Computed values

Task: estimate the r2SCAN molecular dynamics result for one impact of a neutral 25 eV Ar atom on pristine W(110) (incident along the normal, on a line that passes 1.57 Å from W at the top and 1.69 Å from W at the top, slab at 0 K) (remark: one trajectory, not a mean).
Answer: kinetic energy of the atoms that stay (at the run's end, after 416 fs) 6.86 eV, gain in potential energy (at the run's end, after 416 fs) 6.38 eV and energy carried off by the damping that stands for the surrounding solid (at the run's end, after 416 fs) 6.55 eV

Task: estimate the r2SCAN molecular dynamics result for one impact of a neutral 50 eV Ar atom on clean m-HfO₂(1̄11) (incident along the normal, aimed at a point 0.1 Å from the middle of the widest gap between the top atoms, on a line that passes 0.30 Å from O 2.0 Å below the top and 1.78 Å from Hf 1.5 Å below the top, slab at 0 K) (remark: one trajectory, not a mean).
Answer: kinetic energy of the atoms that stay (at the run's end, after 285 fs) 14.31 eV, gain in potential energy (at the run's end, after 285 fs) 25.12 eV and energy carried off by the damping that stands for the surrounding solid (at the run's end, after 285 fs) 10.84 eV